First-principles data

| Crystal | Case | Theory | Remark | Result |
|---|---|---|---|---|
| a-SiCN:H with 39 at.% H (modeled as Si36N22C28H54) | reaction Si-N + H2O → Si-OH + H-N of one molecule with one Si-N bond, at one 1.79 Å bond picked for a low product, with the attacked Si bonded to 4 N, and the leaving N to 3 Si at angles of 112° and 127° to the bond | r2SCAN+rVV10 | the glass is a bond-switching model | calculated band gap at Γ of the host cell before the molecule is added 3.89 eV; calculated Eg (supercell, Γ, pre-reaction complex) 3.67 eV; calculated electronic gap of the cell at k = 0 in the transition state (TS) 3.81 eV; calculated Eg(Γ) of the product cell 3.87 eV |
| amorphous AlN | reaction Al-N + H2O → Al-OH + H-N of one molecule with one Al-N bond, at one 1.87 Å bond picked as typical, with the attacked Al bonded to 4 N, and the leaving N to 3 Al at angles of 110° and 114° to the bond | r2SCAN+rVV10 | a learned potential made the glass; the molecule falls apart with no barrier; the attacked bond doesn't fully break | calculated Eg(Γ) of the product cell 3.03 eV |
| Si27C18O45H54 supercell representing low-k OSG (SiCOH) with 2 terminal methyls per 3 Si | reaction Si-O + H2O → Si-OH + H-O of one molecule with one Si-O bond, at one 1.63 Å bond picked for a low transition state, with the attacked Si bonded to 4 O, and the leaving O to 2 Si at an angle of 126° to the bond | PBE0-D3(BJ) on r2SCAN+rVV10 geometries | the glass is a bond-switching model | calculated band gap at Γ of the host cell before the molecule is added 7.88 eV; calculated Eg (supercell, Γ, pre-reaction complex) 7.76 eV; calculated electronic gap of the cell at k = 0 in the transition state (TS) 7.93 eV; calculated Eg(Γ) of the product cell 7.86 eV |
| organosilica glass (SiCOH) with Si:CH3 = 3:1 (model composition Si30C10O55H30) | reaction Si-CH3 + H2 → Si-H + CH4 of one molecule with one Si-CH3 bond, at one 1.83 Å bond picked as typical, with the attacked Si bonded to 3 O and 1 C, and the leaving C to 3 H and 1 Si at angles of 109°, 111° and 113° to the bond | PBE0-D3(BJ) on r2SCAN+rVV10 geometries | the glass is a bond-switching model | calculated band gap at Γ of the host cell before the molecule is added 8.08 eV; calculated Eg (supercell, Γ, pre-reaction complex) 8.14 eV; calculated electronic gap of the cell at k = 0 in the transition state (TS) 6.53 eV; calculated Eg(Γ) of the product cell 8.08 eV |
| BSG oxide with a 4:15 B-to-Si atomic ratio (simulation cell Si30B8O72) | reaction B-O + HF → B-F + H-O of one molecule with one B-O bond, at one 1.36 Å bond picked as typical, with the attacked B bonded to 3 O, and the leaving O to 1 B and 1 Si at an angle of 125° to the bond | PBE0-D3(BJ) on r2SCAN+rVV10 geometries | the glass is a bond-switching model | calculated band gap at Γ of the host cell before the molecule is added 8.24 eV; calculated Eg (supercell, Γ, pre-reaction complex) 8.26 eV |
| SiOₓ glass (x = 1.75, simulated as Si40O70) | reaction Si-Si + HF → Si-F + H-Si of one molecule with one Si-Si bond, at one 2.29 Å bond picked for a low transition state, with the attacked Si bonded to 3 O and 1 Si, and the leaving Si to 3 O and 1 Si at angles of 100°, 109° and 120° to the bond | PBE0-D3(BJ) on r2SCAN+rVV10 geometries | the glass is a bond-switching model | calculated band gap at Γ of the host cell before the molecule is added 6.75 eV; calculated Eg (supercell, Γ, pre-reaction complex) 6.72 eV; calculated electronic gap of the cell at k = 0 in the transition state (TS) 6.69 eV; calculated Eg(Γ) of the product cell 6.71 eV |
| glassy Hf2Si2O5N2 | reaction Si-O + HF → Si-F + H-O of one molecule with one Si-O bond, at one 1.6 Å bond picked for a low transition state, with the attacked Si bonded to 3 O and 1 N, and the leaving O to 1 Si and 1 Hf at an angle of 137° to the bond | PBE0-D3(BJ) on r2SCAN+rVV10 geometries | a learned potential made the glass | calculated band gap at Γ of the host cell before the molecule is added 4.96 eV; calculated Eg (supercell, Γ, pre-reaction complex) 4.98 eV |
| hydrogenated amorphous silicon nitride (SiN:H) with 20% H (modelled as Si44N62H26) | reaction Si-N + NH3 → Si-NH2 + H-N of one molecule with one Si-N bond, at one 1.71 Å bond picked as typical, with the attacked Si bonded to 4 N, and the leaving N to 3 Si at angles of 111° and 131° to the bond | PBE0-D3(BJ) on r2SCAN+rVV10 geometries | the glass is a bond-switching model; the attacked bond doesn't fully break | calculated electronic gap of the cell at k = 0 in the transition state (TS) 6.03 eV; calculated Eg(Γ) of the product cell 5.90 eV |
| glassy Si2N2O | reaction Si-N + NH3 → Si-NH2 + H-N of one molecule with one Si-N bond, at one 1.69 Å bond picked as typical, with the attacked Si bonded to 1 O and 3 N, and the leaving N to 3 Si at angles of 90° and 156° to the bond | PBE0-D3(BJ) on r2SCAN+rVV10 geometries | a learned potential made the glass; the attacked bond doesn't fully break | calculated Eg(Γ) of the product cell 4.96 eV |
| glassy HfSiO4 | reaction Si-O + H2 → Si-H + H-O of one molecule with one Si-O bond, at one 1.6 Å bond picked for a low product, with the attacked Si bonded to 4 O, and the leaving O to 2 Si at an angle of 130° to the bond | PBE0-D3(BJ) on r2SCAN+rVV10 geometries | a learned potential made the glass; the attacked bond doesn't fully break | calculated electronic gap of the cell at k = 0 in the transition state (TS) 6.81 eV; calculated Eg(Γ) of the product cell 6.87 eV |
| glassy SiO2 | reaction Si-O + HCl → Si-Cl + H-O of one molecule with one Si-O bond, at one 1.61 Å bond picked as typical, with the attacked Si bonded to 4 O, and the leaving O to 2 Si at an angle of 158° to the bond | PBE0-D3(BJ) on r2SCAN+rVV10 geometries | a learned potential made the glass | calculated band gap at Γ of the host cell before the molecule is added 8.24 eV; calculated Eg (supercell, Γ, pre-reaction complex) 7.90 eV; calculated electronic gap of the cell at k = 0 in the transition state (TS) 7.33 eV; calculated Eg(Γ) of the product cell 7.99 eV |
| glassy Zr2Al2O7 | reaction Al-O + H2O → Al-OH + H-O of one molecule with one Al-O bond, at one 1.75 Å bond picked for a low transition state, with the attacked Al bonded to 4 O, and the leaving O to 2 Al and 1 Zr at angles of 108° and 112° to the bond | PBE0-D3(BJ) on r2SCAN+rVV10 geometries | a learned potential made the glass | calculated band gap at Γ of the host cell before the molecule is added 6.10 eV |
| amorphous La2Si2O7 | reaction La-O + HF → La-F + H-O of one molecule with one La-O bond, at one 2.46 Å bond picked as typical, with the attacked La bonded to 6 O, and the leaving O to 1 Si and 2 La at angles of 120° and 132° to the bond | r2SCAN+rVV10 | a learned potential made the glass; the molecule falls apart with no barrier | calculated Eg(Γ) of the product cell 4.63 eV |
| organosilicate glass (SiCOH) with 25% of the bridging O atoms replaced by CH2 (Si32C16O48H32 supercell) | reaction Si-C + HF → Si-F + H-C of one molecule with one Si-C bond, at one 1.86 Å bond picked for a low transition state, with the attacked Si bonded to 2 O and 2 C, and the leaving C to 2 H and 2 Si at angles of 105°, 106° and 126° to the bond | PBE0-D3(BJ) on r2SCAN+rVV10 geometries | the glass is a bond-switching model | calculated band gap at Γ of the host cell before the molecule is added 7.17 eV; calculated Eg (supercell, Γ, pre-reaction complex) 7.33 eV; calculated electronic gap of the cell at k = 0 in the transition state (TS) 7.35 eV; calculated Eg(Γ) of the product cell 7.17 eV |
| glassy Al2SiO5 | reaction Si-O + NH3 → Si-NH2 + H-O of one molecule with one Si-O bond, at one 1.57 Å bond picked as typical, with the attacked Si bonded to 4 O, and the leaving O to 1 Si and 1 Al at an angle of 162° to the bond | PBE0-D3(BJ) on r2SCAN+rVV10 geometries | a learned potential made the glass; the attacked bond doesn't fully break | calculated electronic gap of the cell at k = 0 in the transition state (TS) 6.11 eV; calculated Eg(Γ) of the product cell 6.62 eV |
| amorphous SiOCN network in which 11% of the atoms are hydrogen (simulation cell Si40O40N18C10H14) | reaction Si-O + HF → Si-F + H-O of one molecule with one Si-O bond, at one 1.64 Å bond picked for a low product, with the attacked Si bonded to 3 O and 1 C, and the leaving O to 2 Si at an angle of 144° to the bond | PBE0-D3(BJ) on r2SCAN+rVV10 geometries | the glass is a bond-switching model | calculated band gap at Γ of the host cell before the molecule is added 6.46 eV; calculated Eg (supercell, Γ, pre-reaction complex) 6.42 eV; calculated electronic gap of the cell at k = 0 in the transition state (TS) 6.40 eV; calculated Eg(Γ) of the product cell 6.44 eV |
| amorphous La2O3 | reaction La-O + HF → La-F + H-O of one molecule with one La-O bond, at one 2.39 Å bond picked for a low transition state and for a low product, with the attacked La bonded to 6 O, and the leaving O to 3 La at angles of 105° and 106° to the bond | PBE0-D3(BJ) on r2SCAN+rVV10 geometries | a learned potential made the glass; the molecule falls apart with no barrier; the attacked bond doesn't fully break | calculated Eg(Γ) of the product cell 5.74 eV |
| glassy InGaZnO4 | reaction Zn-O + H2O → Zn-OH + H-O of one molecule with one Zn-O bond, at one 1.99 Å bond picked for a low product, with the attacked Zn bonded to 4 O, and the leaving O to 1 Ga, 1 Zn and 1 In at angles of 100° and 116° to the bond | PBE0-D3(BJ) on r2SCAN+rVV10 geometries | a learned potential made the glass; the molecule falls apart with no barrier | calculated Eg(Γ) of the product cell 3.41 eV |
| hydrogenated amorphous SiC with 42 atomic percent hydrogen (simulated as Si40C44H60) | reaction Si-Si + NH3 → Si-NH2 + H-Si of one molecule with one Si-Si bond, at one 2.21 Å bond picked as typical, with the attacked Si bonded to 1 H, 2 C and 1 Si, and the leaving Si to 3 C and 1 Si at angles of 88°, 100° and 115° to the bond | PBE0-D3(BJ) on r2SCAN+rVV10 geometries | the glass is a bond-switching model | calculated band gap at Γ of the host cell before the molecule is added 4.32 eV; calculated Eg (supercell, Γ, pre-reaction complex) 4.30 eV |
| glassy Y2O3 | reaction Y-O + HF → Y-F + H-O of one molecule with one Y-O bond, at one 2.18 Å bond picked for a low product, with the attacked Y bonded to 6 O, and the leaving O to 3 Y at angles of 98° and 110° to the bond | PBE0-D3(BJ) on r2SCAN+rVV10 geometries | a learned potential made the glass; the molecule falls apart with no barrier; the attacked bond doesn't fully break | calculated Eg(Γ) of the product cell 6.01 eV |
| amorphous SiO2 (OH/Si = 1/6, modeled as Si36O75H6) | reaction Si-O + HCl → Si-Cl + H-O of one molecule with one Si-O bond, at one 1.64 Å bond picked for a low transition state, with the attacked Si bonded to 4 O, and the leaving O to 2 Si at an angle of 125° to the bond | r2SCAN+rVV10 | the glass is a bond-switching model; the highest of 2 saddles; a higher saddle may lie on the way | calculated electronic gap of the cell at k = 0 in the transition state (TS) 5.27 eV |
| amorphous Al2O3 | reaction Al-O + H2O → Al-OH + H-O of one molecule with one Al-O bond, at one 1.95 Å bond picked as typical, with the attacked Al bonded to 5 O, and the leaving O to 3 Al at angles of 98° and 121° to the bond | PBE0-D3(BJ) on r2SCAN+rVV10 geometries | a learned potential made the glass | calculated band gap at Γ of the host cell before the molecule is added 6.40 eV; calculated Eg (supercell, Γ, pre-reaction complex) 6.39 eV; calculated electronic gap of the cell at k = 0 in the transition state (TS) 6.36 eV; calculated Eg(Γ) of the product cell 6.38 eV |
| borophosphosilicate glass with three B and two P to 14 Si (modelled as Si28B6P4O75) | reaction P=O + NH3 → P(NH2)-OH of one molecule with one P=O bond, at one 1.46 Å bond picked for a low product, with the attacked P bonded to 4 O, and the double bond's O to 1 P | PBE0-D3(BJ) on r2SCAN+rVV10 geometries | the glass is a bond-switching model | calculated band gap at Γ of the host cell before the molecule is added 7.78 eV; calculated Eg (supercell, Γ, pre-reaction complex) 7.60 eV; calculated electronic gap of the cell at k = 0 in the transition state (TS) 7.11 eV; calculated Eg(Γ) of the product cell 7.56 eV |
| amorphous Si3N4 | reaction Si-N + H2S → Si-SH + H-N of one molecule with one Si-N bond, at one 1.65 Å bond picked as typical, with the attacked Si bonded to 4 N, and the leaving N to 2 Si at an angle of 129° to the bond | PBE0-D3(BJ) on r2SCAN+rVV10 geometries | a learned potential made the glass | calculated band gap at Γ of the host cell before the molecule is added 5.17 eV; calculated Eg (supercell, Γ, pre-reaction complex) 5.05 eV |